DFT results

Compound & Space group & Functional & Reflectance (450 nm) [%] & Reflectance (550 nm) [%] & Reflectance (633 nm) [%] & Reflectance (650 nm) [%] \\
\hline
SrCa2Au3 & Cmmm & r²SCAN & 34 & 35 & 61 & 65 \\
MgPdAs & P4/nmm & r²SCAN & 34 & 20 & 22 & 26 \\
Ba$_{2}$Pt$_{4}$AgZn$_{3}$ & P$\bar{4}$m2 & r²SCAN & 45 & 51 & 52 & 53 \\
VFe$_{5}$Al$_{4}$ & P4/mmm & r²SCAN & 52 & 53 & 54 & 54 \\